With r²SCAN+rVV10, we obtain for m-ZrO2 (P21/c) (clamped to the polar phase's (001) plane at +2% biaxial strain, in its own lowest orientation) a mean Zr charge state from Bader partitioning, positive for electron loss of 2.68 e and a mean O charge state from Bader partitioning, positive for electron loss of -1.34 e.